{"compound": "InHf", "space_group": "P4/mmm, No. 123", "method": "r²SCAN", "theoretical band gap [eV]": 0.00}
{"compound": "Y2Ge2O7", "space_group": "P2_1/m, No. 11", "method": "r²SCAN", "magnetic moment [μB per atom]": 0.00}
{"compound": "Sb5O7I", "space_group": "Pnn2, No. 34", "method": "HSE", "theoretical least direct gap [eV]": 3.61, "theoretical band gap with spin-orbit coupling [eV]": 3.36, "density [g/cm³]": 5.22, "energy above competing phases [meV/atom]": 11, "lab value": "Sb5O7I (2MC, P21/c): optical gap 3.3 eV (single crystal, 298 K, optical absorption edge); Sb5O7I (phase not stated): density 5.55 g/cm³"}
{"compound": "HfC2N4", "space_group": "Pbcn, No. 60", "method": "r²SCAN", "density [g/cm³]": 3.80, "energy above competing phases [meV/atom]": 25, "cohesive energy [eV/atom]": 6.45}